First-principles data

Within PBEsol ΔSCF on HSE06 geometries, an O atom (bonded to 2 O at 1.40 to 1.41 Å with an angle of 107°; bonded to the added O; 6.2 Å into the amorphous InGaZnO4 from the other interface) at interstitial O (charge +2; 6.2 Å into the amorphous InGaZnO4 from the interface) in a stack of a-SiO2/a-InGaZnO4 stack (remark: atoms' shifts narrowly missed their lab check; one small model of the interface; includes a wider rearrangement of the stack; an unsure alignment; atoms move off their sites) is found to have an O 1s BE shift vs. the same atom without the defect of 5.17 eV, an initial-state part of the defect-induced O 1s BE shift (same atom, with vs. without the defect) of 4.64 eV and a final-state component of the O 1s CLS vs. the same atom in the defect-free cell of 0.53 eV.

Within r2SCAN ΔSCF on r2SCAN+rVV10 geometries, an O atom (bonded to C; one of 2 alike) of intact adsorbed CoCp(CO)2 on clean GaAs(110) (coverage 0.74 per nm²) (remark: not checked against measurements; less sure, as electrons probably drifted into a level that the hole pulls down) is found to have a core-level O 1s binding-energy shift (relative to O bonded to C in gaseous CoCp(CO)2) of -0.35 eV and a final-state (screening) part of the O 1s shift (relative to O bonded to C in gaseous CoCp(CO)2) of -1.72 eV.

Within LAK ΔSCF on r2SCAN geometries, an O atom (of a hydroxyl; neighbours Zn at 1.97 Å (which has 4 O), Zn at 2.08 Å (5 O), Zn at 2.21 Å (5 O); H at 0.976 Å; 0.98 Å from the defect) at interstitial H (charge +1; as a hydroxyl; nearest metals Zn at 2.4 Å, Zn at 2.5 Å, Zn at 2.5 Å, Zn at 2.7 Å and In at 3.2 Å) in amorphous In-Ga-Zn oxide (In:Ga:Zn = 1:1:4) (remark: a learned potential made the glass; without the cell's charged background, about 0.2 eV higher per unit of positive charge) is found to have an oxygen 1s core-level binding energy minus its mean value in the film without defects of 1.82 eV.

Within HSE06 ΔSCF on r2SCAN geometries, the O atom (of those within 4 Å) whose 1s level changes most at an O vacancy (charge +2) in amorphous In-Ga-Zn oxide (In:Ga:Zn = 5:1:3) (remark: not checked against measurements; a learned potential made the glass; without the cell's charged background, about 0.2 eV higher per unit of positive charge; some sites aren't minima in HSE06; some sites include a lasting rearrangement of the glass) is found to have an O 1s XPS binding-energy shift from the element's mean in the defect-free film (27-site average) of 0.22 eV, a minimum ΔEB(O 1s) over 27 sites, referenced to the mean for O in the defect-free film of -0.78 eV, an O 1s core-level shift (CLS) from the mean O 1s BE of the defect-free film, maximum across 27 sites of 1.11 eV, a site-averaged oxygen 1s core-electron binding energy shift (ΔCEBE) for the 6 sites bonded to 2 indium and 2 zinc atoms, relative to the oxygen mean in the defect-free film of 0.46 eV and a site-averaged oxygen 1s core-electron binding energy shift (ΔCEBE) for the 5 sites bonded to 3 indium and 1 zinc atoms, relative to the oxygen mean in the defect-free film of 0.41 eV.

An O atom (neighbours Zn at 1.98 Å (which has 4 O), Zn at 1.98 Å (4 O), Zn at 2.09 Å (4 O), In at 2.10 Å (5 O); 2.54 Å from the defect) at an O vacancy (charge +2; the missing O was bonded to 1 In, 1 Ga and 2 Zn; nearest metals Zn at 2.1 Å, Zn at 2.3 Å, In at 2.4 Å, Ga at 2.4 Å and Zn at 3.3 Å) in In-Ga-Zn oxide (amorphous, 2:1:3 metal atomic ratio) was studied in HSE06 ΔSCF on r2SCAN geometries (remark: not checked against measurements; a learned potential made the glass; without the cell's charged background, about 0.2 eV higher per unit of positive charge), where its oxygen 1s core-level binding energy minus its mean value in the film without defects equals 0.34 eV.

Within HSE06 ΔSCF, an O atom (bonded to 3 Al at 1.79 to 1.85 Å; 2.6 Å from the defect's centre; 1.1 Å into the amorphous Al2O3 from the interface at the N face (000-1) of GaN) at an N vacancy (charge +1; 0.9 Å into the GaN from the interface at the N face (000-1) of GaN) in a stack of Al2O3/GaN(0001) stack (remark: atoms' shifts narrowly missed their lab check; one small model of the interface; the glass has partly ordered) is found to have a ΔBE(O 1s) vs. the interior mean of defect-free amorphous Al2O3 of 1.09 eV.

Within HSE06 ΔSCF on r2SCAN geometries, an O atom (neighbours Zn at 1.88 Å (which has 3 O), Zn at 2.03 Å (4 O), Zn at 2.03 Å (5 O), In at 2.15 Å (6 O)) in amorphous oxide of In and Zn in the atomic ratio 1:5 (defect-free, quenched sample 6) (remark: not checked against measurements; a learned potential made the glass) is found to have an oxygen 1s core-level binding energy minus its mean value in the film without defects of -0.02 eV.

Within HSE06 ΔSCF on r2SCAN geometries, an O atom (of a hydroxyl; neighbours Zn at 2.08 Å (which has 5 O), In at 2.16 Å (6 O); H at 0.976 Å; 0.98 Å from the defect) at interstitial H (charge +1; as a hydroxyl; nearest metals In at 2.4 Å, In at 2.4 Å, Ga at 2.4 Å, Zn at 2.6 Å and Zn at 3.2 Å) in amorphous In-Ga-Zn oxide (In:Ga:Zn = 3:1:2) (remark: a learned potential made the glass; without the cell's charged background, about 0.2 eV higher per unit of positive charge) is found to have an oxygen 1s core-level binding energy minus its mean value in the film without defects of 0.98 eV.

Within r2SCAN ΔSCF, an O atom (neighbours Zn at 1.90 Å (which has 4 O), In at 2.08 Å (5 O), In at 2.10 Å (6 O)) in In-Ga-Zn oxide (amorphous, 3:2:1 metal atomic ratio) (defect-free, quenched sample 6) (remark: not checked against measurements; a learned potential made the glass) is found to have an oxygen 1s core-level binding energy minus its mean value in the film without defects of -0.89 eV.

The yttrium-zirconium pair (Y_{La}–Zr_{La}) in A-type La2O3 (charge -1, atom: O with 1 Zr at 2.16 Å, 1 Y at 2.21 Å and 2 La at 2.42 Å, 2.2 Å from the defect) was studied in PBEsol ΔSCF on r2SCAN geometries (remark: such values missed their lab check), where its O 1s core-level shift relative to the same site in the perfect crystal equals 0.00 eV and its O 1s XPS chemical shift vs. the mean of all oxygen sites in the defect-free crystal equals 0.13 eV.

An O atom (neighbours Ga at 1.81 Å (which has 3 O), Zn at 1.89 Å (4 O), Ga at 2.00 Å (5 O); 2.78 Å from the defect) at an O vacancy holding one H (charge +1; as H on metal; the missing O was bonded to 3 Ga; nearest metals Ga at 1.6 Å, Ga at 2.0 Å, Ga at 3.0 Å, Ga at 3.1 Å and Zn at 3.3 Å) in amorphous oxide of Ga and Zn in the atomic ratio 5:1 was studied in LAK ΔSCF on r2SCAN geometries (remark: not checked against measurements; a learned potential made the glass; includes a lasting rearrangement of the glass; without the cell's charged background, about 0.2 eV higher per unit of positive charge), where its oxygen 1s core-level binding energy minus its mean value in the film without defects equals -0.58 eV.

An O atom (neighbours In at 2.04 Å (which has 5 O), In at 2.10 Å (6 O), In at 2.11 Å (6 O)) in amorphous In-Ga oxide (In:Ga = 1:1) (defect-free, quenched sample 5) was studied in LAK ΔSCF on r2SCAN geometries (remark: not checked against measurements; a learned potential made the glass), where its oxygen 1s core-level binding energy minus its mean value in the film without defects equals -1.26 eV.

Within r2SCAN ΔSCF on r2SCAN+rVV10 geometries, an O atom (bonded to C and Si, and to 2 Hf of the surface) of intact adsorbed Si(OEt)4 on bare monoclinic-phase HfO2 (001) substrate (coverage 0.95 per nm²) (remark: not checked against measurements; the surface is metastable, as it has a lower form; partly dissociated, with a bond stretched by over 18%; at best metastable, as a reacted form is lower) is found to have a ΔEB(O 1s) relative to O bound to C and Si in gaseous Si(OC₂H₅)₄ of 0.06 eV, an initial-state part of the O 1s shift (relative to O bonded to C and Si in gaseous Si(OEt)4) of 1.92 eV and a final-state (screening) part of the O 1s shift (relative to O bonded to C and Si in gaseous Si(OEt)4) of -1.86 eV.

An O atom (bonded to 2 Hf at 1.95 to 2.01 Å with an angle of 166°; 3.6 Å from the defect's centre; 2.5 Å into the amorphous HfO2 from the interface) at a Ge dangling bond (backed by two Ge and one O) with added Cl (charge 0; 0.1 Å into the amorphous HfO2 from the interface) in a stack of HfO2/Ge(001) was studied in r2SCAN ΔSCF on HSE06 geometries (remark: atoms' shifts narrowly missed their lab check; one small model of the interface), where its O 1s BE shift vs. the same atom without the defect equals -0.41 eV.

An O atom (in C9H24N3O3Zr; bonded to O and C; accepting 2 H bonds from O) of the adsorbed product of the step O-Zr(NEtMe)3* + O3 → O-Zr(NEtMe)2(NMeCHMe-OOOH)* (earlier: Zr(NEtMe)4 binds at O-H and loses NEtMe as HNEtMe) on (101) face of alpha-cristobalite SiO2 carrying 4.9 hydroxyls per square nanometre as single silanols (coverage 0.61 per nm²) was studied in PBEsol ΔSCF on r2SCAN+rVV10 geometries (remark: not checked against measurements; the product may have lower forms; less sure, as electrons probably drifted into a level that the hole pulls down), where its O 1s core-level shift (CLS) from O bonded to O in the free O3 molecule equals -3.21 eV.

An O atom (neighbours Ga at 1.86 Å (which has 4 O), Ga at 1.87 Å (4 O), Ga at 1.92 Å (4 O); 2.07 Å from the defect) at an O vacancy (charge +2; the missing O was bonded to 3 Ga; nearest metals Ga at 2.1 Å, Ga at 2.2 Å, Ga at 3.0 Å, Ga at 3.1 Å and Ga at 3.3 Å) in Ga2O3 in the amorphous state was studied in r2SCAN ΔSCF (remark: not checked against measurements; a learned potential made the glass; without the cell's charged background, about 0.2 eV higher per unit of positive charge), where its oxygen 1s core-level binding energy minus its mean value in the film without defects equals 1.13 eV.